DFT results

| formula | space group | case | functional | result |
|---|---|---|---|---|
| Ta4N5 (tantalum nitride) | I4/m, #87 | compare: mixture | PBEsol | volume calculated with the PBEsol functional 11.01 Å3/atom; PBEsol formation energy -1.261 eV per atom |
| V3AsN | Cmcm | compare: mixture | PBEsol | volume calculated with the PBEsol functional 11.57 Å3/atom; PBEsol formation energy -0.878 eV per atom; maximum local magnetic moment (PBEsol) 0.00 μB |